DFT results

* interstitial oxygen in amorphous InGaZnO$_4$, at a site where it rests at charge 0 as a peroxide ion, with O bonded to Ga at 1.94 Å, Ga at 2.32 Å, and O bonded to Ga at 1.89 Å, Zn at 2.27 Å, Zn at 2.36 Å: HISS (remark: a learned potential made the glass; not checked against measurements, and a related check on crystals missed; a single hole may be bound too weakly; one site in one model) E$_{CBM}$ - E(0/-1) 0.81 eV, E$_{CBM}$ - E(-1/-2) 2.24 eV, E(0/-1) - E$_{VBM}$ 2.68 eV, E(-1/-2) - E$_{VBM}$ 1.26 eV